DFT results

## lone sodium adatom on monolayer WSe₂
rev-vdW-DF2 results
remark: the same calculation in r2SCAN+rVV10 missed its lab check on metal adatoms
Eb of the adatom relative to the free atom (negative = bound): -0.705 eV

## aminated m-HfO₂(001) with 3.8 bridging NH₂/nm² and 3.8 bridging OH/nm², Mo atom (in F5Mo; bonded to 5 F, and to O of the surface) of reacted MoF6 (split into F5Mo (on O) and F (on Hf)), surface coverage 0.95 nm⁻²
HSE06 ΔSCF on r2SCAN+rVV10 geometries results
remark: its lab check passed, but had no case like this; the surface is metastable, as it has a lower form; its calibration, in a metal, may not carry over; other products may be lower; less sure, as electrons probably drifted into a level that the hole pulls down; functionals disagree widely; less sure for a transition metal in a compound
EB(Mo 3d5/2) (adsorbate-free surface E_vac = 0, calibrated to one experimental line): 239.65 eV